First-principles data

| crystal | space group | functional | result |
|---|---|---|---|
| monoclinic Ca₃BiP | P2/m | r2SCAN+rVV10 | imaginary dielectric function ε2 (interband only) at 0.5 eV 0.15; imaginary dielectric function ε2 (interband only) at 0.75 eV 0.33; imaginary dielectric function ε2 (interband only) at 1 eV 0.44; imaginary dielectric function ε2 (interband only) at 1.25 eV 1.5; imaginary dielectric function ε2 (interband only) at 1.5 eV 2.5; imaginary dielectric function ε2 (interband only) at 2 eV 6.5 |
| tetragonal Sc₅In₂Sb | I4/mcm | r²SCAN | enthalpy of formation -0.59 eV/atom |